{"compound": "orthorhombic LaRu₂B₆", "space_group": "Immm, No. 71", "method": "r²SCAN", "colour CIELAB (L*)": 77, "colour CIELAB (a*)": -2, "colour CIELAB (b*)": 10, "colour CIELAB (C*)": 10}
{"compound": "cubic Sr₄CuTi₃O₁₂", "space_group": "Im-3m, No. 229", "method": "r²SCAN", "colour CIELAB (L*)": 43, "colour CIELAB (a*)": 14, "colour CIELAB (b*)": 3, "colour CIELAB (C*)": 15}
{"compound": "rhombohedral YScAsSe", "space_group": "R3m, No. 160", "method": "r²SCAN", "colour CIELAB (L*)": 59, "colour CIELAB (a*)": 4, "colour CIELAB (b*)": -7, "colour CIELAB (C*)": 8}
{"compound": "orthorhombic ScHf₃Ir₂", "space_group": "Pmc2₁, No. 26", "method": "r²SCAN", "colour CIELAB (L*)": 74, "colour CIELAB (a*)": 0.00, "colour CIELAB (b*)": 5, "colour CIELAB (C*)": 5}
{"compound": "orthorhombic Ba₃Mg₂In₉", "space_group": "Immm, No. 71", "method": "r²SCAN", "colour CIELAB (L*)": 84, "colour CIELAB (a*)": -1, "colour CIELAB (b*)": 0.00, "colour CIELAB (C*)": 1}
{"compound": "La3Al2Sn4", "space_group": "C2/m", "method": "r²SCAN", "colour CIELAB (L*)": 77, "colour CIELAB (a*)": 2, "colour CIELAB (b*)": 1, "colour CIELAB (C*)": 2}
{"compound": "tetragonal Pd₃Ag", "space_group": "I4/mmm, No. 139", "method": "r²SCAN", "colour CIELAB (L*)": 84, "colour CIELAB (a*)": 0.00, "colour CIELAB (b*)": 5, "colour CIELAB (C*)": 5}
{"compound": "WAs2", "space_group": "Cmc21", "method": "r²SCAN", "colour CIELAB (L*)": 74, "colour CIELAB (a*)": 3, "colour CIELAB (b*)": 0.00, "colour CIELAB (C*)": 3}